Sr2Ni3, (100) slab, roughly 8 Å in thickness, outermost Sr sites occupied by Ca
functional: DFT (PBEsol)
density of states within about 0.2 eV of the Fermi level: 0.933 states/eV per atom
spin polarisation near the Fermi level: -23.00 %
largest spin moment on one atom: 0.293 μB

monoclinic Ag2F5 (space group C2/c), (100) facet, d_slab = 13.5 Å
functional: rev-vdW-DF2
density of states within about 0.2 eV of the Fermi level: 0.383 states/eV per atom

trigonal La3Bi2S (space group P-3m1), (11-20) facet, d_slab = 8.9 Å
functional: DFT (PBEsol)
density of states within about 0.2 eV of the Fermi level: 0.398 states/eV per atom

tetragonal CoPt4Ni (space group P4/mmm), (110) facet, d_slab = 5.7 Å
functional: HSE06 hybrid DFT
density of states within about 0.2 eV of the Fermi level: 0.482 states/eV per atom
spin polarisation near the Fermi level: -28.76 %
largest spin moment on one atom: 2.564 μB